Calculated properties

crystal	space group	case	functional	remark	result	experimental value
Au2Ag2TeSe	Cmm2, orthorhombic	-	r2SCAN+D3(BJ)	doubtful: the cell and its end members may not have kept one structure	energy of mixing from Ag4TeSe and Au4TeSe in the P4mm structure -41.17 meV/atom	-
elemental iron (Fe)	Fm-3m, cubic	-	LDA	doubtful	elastic constant C44 277.3 GPa; Poisson's ratio (Hill average) 0.258; longitudinal speed of sound in a polycrystal 7.950 km/s; transverse speed of sound in a polycrystal 4.542 km/s; elastic Debye temperature 706.4 K	Fe (Im-3m): longitudinal speed of sound = 5.85 km/s (plate (bulk) velocity), Debye temperature = 467 K (bulk Fe, approximate value); Fe (bcc, Im-3m): transverse speed of sound = 3226 m/s (polycrystal); Fe (α, bcc, Im-3m): Poisson's ratio = 0.28
PdHf2Te6	R-3, rhombohedral	-	PBEsol	-	bulk modulus 22 GPa	-
AlNaCs2Br3F3	Fmm2, orthorhombic	-	PET-MAD-S 1.6 (machine-learned potential)	-	highest zone-centre vibration of the computed cell 774.2 cm⁻¹	-
HfZnMgO4	Cm, monoclinic	-	PBEsol	-	formation energy -2.7 eV per atom	-
TaSe2	R-3m	+3% biaxial strain in the (0001) plane, other dimensions held	rVV10	-	lowest optical phonon at the zone centre (negative if imaginary) 127.0 cm⁻¹	-
WV4Zr	F-43m, cubic	-	PBEsol	-	volume 15 Å³ per atom	-
Ag2La2Sr2Se5S	C2/m, monoclinic	-	PBEsol	-	hole mass (harmonic mean over directions) 0.352 m_e; shear modulus (Hill average) 23.19 GPa; Young's modulus (Hill average) 59.97 GPa; highest zone-centre vibration of the computed cell 241.7 cm⁻¹; energy of mixing from SrLaAgSe3 and SrLaAgS3 in the C2/m structure 7.622 meV/atom; Poisson's ratio (Hill average) 0.293	-
Mo6Ta2TiZr	Amm2, orthorhombic	-	MACE-MPA-0 (machine-learned potential)	-	shear modulus (Hill average) 73.45 GPa; Young's modulus (Hill average) 198.5 GPa; highest zone-centre vibration of the computed cell 246.0 cm⁻¹; energy of mixing from TiTaMo3 and ZrTaMo3 in the Fmm2 structure 1.131 meV/atom; Poisson's ratio (Hill average) 0.351; longitudinal speed of sound in a polycrystal 5.487 km/s	-
Ga2AlCo2Ir	I4mm, tetragonal	-	r2SCAN	-	formation energy -0.4 eV per atom	-
Ni4ZrTi2Sb4	I-42m, tetragonal	-	PBEsol	-	formation energy -0.6 eV per atom	-
RuCrTa2	Fm-3m, cubic	-	r2SCAN	-	lowest optical phonon at the zone centre (negative if imaginary) 169.2 cm⁻¹	-
SnGe	Pmma	at 6 GPa	SOGGA	-	density of states within about 0.2 eV of the Fermi level 0.066 states/eV per atom	-
W2NbTiN4	Amm2, orthorhombic	-	r2SCAN	-	electron-phonon coupling constant λ 0.323; electrons' mean free path at 300 K 7.708 nm	-
Be2Hg5Te7	R3m	-	PET-OMat-S (machine-learned potential)	-	volume 33 Å³ per atom	-
LiB	P63/mmc	-	PBEsol	-	lowest optical phonon at the zone centre (negative if imaginary) 112.2 cm⁻¹	-